TS(HfI<sub>4</sub> + H → HfI<sub>3</sub> + HI, gas-phase abstraction), on the doublet potential energy surface by ωB97X-D3(BJ) -> interatomic distance R(Hf-I) of the cleaving bond 4.24 Å, Hf-I Mayer bond order (breaking bond) 0.09, length of the forming H–I bond 1.63 Å, Mayer's bond order for the nascent hydrogen-iodine bond 0.87